Computed values

At the PBEsol level, the band of the Si-O stretch of OH bonded to Si (mixed with the motion of the slab's own bonds; one mode per cell) at the reacting site after the step O-H* + (O)2HfCl2* → (O)3HfCl* + HCl (earlier: HfCl4 binds at O-H and loses Cl as HCl, then the grafted group loses Cl as HCl to another O-H) on OH-terminated amorphous SiO2 (4.1 OH nm⁻²) (A_cell = 1.5 nm²) (remark: one small patch, and a learned potential made the glass; the product may have lower forms) shows an average length of the bonds undergoing the stretching vibration of 1.630 Å.
According to r2SCAN+rVV10, tetragonal (P42/nmc) HfO2 (clamped to the polar phase's (001) plane at -1% biaxial strain, in its own lowest orientation) has an average AIM (Bader) charge of Hf of 2.74 e and an average AIM (Bader) charge of O of -1.37 e.
At the r2SCAN level, a Ga atom (bonded to 4 O; 3.82 Å from the defect) at interstitial H (charge +1; as a hydroxyl; nearest metals Zn at 2.3 Å, Zn at 2.4 Å, In at 2.6 Å, Zn at 2.7 Å and Ga at 2.9 Å) in amorphous InGaZnO4 of low density (4.75 g/cm³) (remark: such values missed their lab check; a learned potential made the glass) shows a nuclear quadrupole coupling constant C_Q of ⁷¹Ga of 17.9 MHz and an asymmetry parameter η of the electric field gradient tensor of 0.75.
According to transition-state theory on rev-vdW-DF2//r2SCAN+rVV10, the reaction [C5H7O2]* + Mo(C6H6)2 → [C5H7O2]Mo(C6H6)* + C6H6 at a full inhibitor layer of acetylacetone (enol) (bound by Hacac → C5H7O2* + ½ H2; 3.3 per nm²) on clean Mo(110) surface (surface cell area 1.54 nm², p = 10 Pa) (remark: not checked against measurements; a structure isn't fully relaxed; from a constrained structure, not a true saddle; the true top may be higher; with estimated vibrations) has a log10 of the reaction probability per surface collision at 250 °C of -19.3.
According to ωB97M-V/SMD//B3LYP-D4, the aqueous cleavage of the Si-N bond of Si(NHSiH3)F2-NHSiH3 (a cluster model of silicon nitride) by F⁻ (3 further explicit waters, etchant at 1 mol/L, associative path) (remark: this method missed its lab check; ωB97M-V's Si-N barriers are far below those from measured etch rates) has a gas-phase electronic contribution to the activation free energy at 25 °C of 50.0 kJ/mol, a continuum solvation contribution to ΔG‡ at 25 °C of 17.1 kJ/mol, a zero-point component ΔE_ZPE of the Gibbs activation energy at 25 °C of -2.7 kJ/mol, a thermal enthalpy correction to ΔG‡ (excluding ZPE) at 25 °C of -1.3 kJ/mol and an entropy correction (-TΔS) to the Gibbs activation energy at 25 °C of 0.2 kJ/mol.
At the rev-vdW-DF2 level, a substitutional I impurity at a lattice site 4.6 Å beneath the (10-10) surface of Ru (remark: this method missed its lab check on pure metals) shows an I-for-Ru substitutional energy with μ(I) = E(HI, gas) − ½E(H2, gas) and μ(Ru) = E(solid Ru) per atom of 3.64 eV.
At the transition-state theory on optB88-vdW//r2SCAN+rVV10 level, the reaction Mo(CO)6 → Mo(CO)5* + CO at a full inhibitor layer of benzotriazole (bound by benzotriazole + NH2* → C6H4N3* + NH3; 3.4 per nm²), less one molecule per cell, on non-crystalline Si3N4 with 4.3 surface NH2 and 4.3 surface NH per square nanometer (surface cell area 1.16 nm², p = 10 Pa) (remark: not checked against measurements; its edge-sharing tetrahedra may be unusually reactive; one patch of a glass that a learned potential made; the slab has a lower form; with estimated vibrations) shows a base-10 logarithm of the unimolecular rate constant from the adsorbed state in s⁻¹ at 250 °C of -2.7.
According to r2SCAN+rVV10, the band of the rock of BH2 bonded to two Ge (one mode per cell) at the reacting site after the step BH3(g) → BH2* + H* (at the two atoms of one dimer (bare Ge and bare Ge)) on clean Si(001)-2×1 (2.4 nm² cell) (remark: not checked against measurements; this method's intensities are noisy on Si and Ge, and weak ones by twofold or more; the product may have lower forms) has an infrared intensity I⊥ (per cell, field perpendicular to the surface plane) of 0.1 km/mol.
According to LDA, lithium- and indium-codoped wurtzite ZnO, with 8.33% and 8.33% of cation sites occupied, respectively (σ = 0, single SQS configuration, Zn40Li4In4O48) (remark: not checked against measurements; the gap is narrow, which makes responses unsure) has a static dielectric constant in the c-plane, strain-clamped of 10.02 and an εzz (static, z ∥ c) at constant strain of 11.72.